Calculated properties

## ZrCuGeP (P4/nmm, #129)
DFT-r2SCAN results
worst-axis ρ0λ: 77.1 ×10⁻¹⁶ Ω m²

## TaCoAl2 (P4/mmm, #123)
DFT-r2SCAN results
worst-axis ρ0λ: 28.6 ×10⁻¹⁶ Ω m²

## La3Ga2Si3 (Cmcm, #63)
DFT-r2SCAN results
worst-axis ρ0λ: 45.0 ×10⁻¹⁶ Ω m²
degree of transport spin polarisation: -6 %

## Pd8Ag2Al (C2/m)
DFT-r2SCAN results
worst-axis ρ0λ: 17.3 ×10⁻¹⁶ Ω m²

## Ba2RhGa7 (P-4m2, #115)
DFT-r2SCAN results
worst-axis ρ0λ: 39.0 ×10⁻¹⁶ Ω m²

## CaLa2Pd2 (P4/mbm, #127)
DFT-r2SCAN results
worst-axis ρ0λ: 19.2 ×10⁻¹⁶ Ω m²

## MgRhGa (P-62m, #189)
DFT-r2SCAN results
worst-axis ρ0λ: 13.4 ×10⁻¹⁶ Ω m²

## La2Ag3Sn2 (C2/m, #12)
DFT-r2SCAN results
worst-axis ρ0λ: 32.1 ×10⁻¹⁶ Ω m²

## Li2MnPtO6 (C2)
DFT-r2SCAN results
worst-axis ρ0λ: 179 ×10⁻¹⁶ Ω m²
degree of transport spin polarisation: 100 %

## HfFeIr (Imma, #74)
DFT-r2SCAN results
worst-axis ρ0λ: 18.3 ×10⁻¹⁶ Ω m²
degree of transport spin polarisation: -3 %

## Zr6CoS2 (Pnnm)
DFT-r2SCAN results
worst-axis ρ0λ: 66.1 ×10⁻¹⁶ Ω m²

## Cr2GaN (P63/mmc, #194)
DFT-r2SCAN results
worst-axis ρ0λ: 29.4 ×10⁻¹⁶ Ω m²

## La3Cu2Ag (P-3m1, #164)
DFT-r2SCAN results
worst-axis ρ0λ: 15.0 ×10⁻¹⁶ Ω m²

## Zn3Al2 (Fddd, #70)
DFT-r2SCAN results
worst-axis ρ0λ: 15.1 ×10⁻¹⁶ Ω m²

## Yb2PtGe6 (Amm2, #38)
DFT-r2SCAN results
worst-axis ρ0λ: 47.1 ×10⁻¹⁶ Ω m²

## La4As2P (Cmcm, #63)
r2SCAN+rVV10 results
worst-axis ρ0λ: 114 ×10⁻¹⁶ Ω m²

## SrAg3In (Cm, #8)
DFT-r2SCAN results
worst-axis ρ0λ: 27.7 ×10⁻¹⁶ Ω m²

## La2CuHfS5 (Cmc21)
DFT-r2SCAN results
worst-axis ρ0λ: 655 ×10⁻¹⁶ Ω m²

## W2Ni5Pt5 (C2/m, #12)
DFT-r2SCAN results
worst-axis ρ0λ: 21.8 ×10⁻¹⁶ Ω m²

## Ti3SbN (Cmcm)
DFT-r2SCAN results
worst-axis ρ0λ: 35.6 ×10⁻¹⁶ Ω m²

## Sr2Bi3 (Pnna, #52)
r2SCAN+rVV10 results
worst-axis ρ0λ: 137 ×10⁻¹⁶ Ω m²

## LaY2ScTe4 (P2/m, #10)
r2SCAN+rVV10 results
worst-axis ρ0λ: 14.3 ×10⁻¹⁶ Ω m²

## ScZrFe10 (Pmmm)
DFT-r2SCAN results
worst-axis ρ0λ: 17.0 ×10⁻¹⁶ Ω m²
degree of transport spin polarisation: 38 %

## SrFe2Ga9 (P6/mmm)
DFT-r2SCAN results
worst-axis ρ0λ: 74.9 ×10⁻¹⁶ Ω m²

## Ti4RhC2Se (P-6m2, #187)
DFT-r2SCAN results
worst-axis ρ0λ: 50.8 ×10⁻¹⁶ Ω m²

## Mg14ZnSb (P-6m2, #187)
DFT-r2SCAN results
worst-axis ρ0λ: 19.5 ×10⁻¹⁶ Ω m²

## MgNiSi (Pnma)
DFT-r2SCAN results
worst-axis ρ0λ: 22.6 ×10⁻¹⁶ Ω m²

## Sr3RhAg (P21/c, #14)
DFT-r2SCAN results
worst-axis ρ0λ: 51.6 ×10⁻¹⁶ Ω m²

## La2CuAl (P21/m, #11)
DFT-r2SCAN results
worst-axis ρ0λ: 38.3 ×10⁻¹⁶ Ω m²

## YIrPdGe2 (I-4m2, #119)
DFT-r2SCAN results
worst-axis ρ0λ: 21.0 ×10⁻¹⁶ Ω m²

## La2Ni3 (Cmce)
DFT-r2SCAN results
worst-axis ρ0λ: 18.0 ×10⁻¹⁶ Ω m²

## CaRhGe2 (Cmcm, #63)
DFT-r2SCAN results
worst-axis ρ0λ: 20.8 ×10⁻¹⁶ Ω m²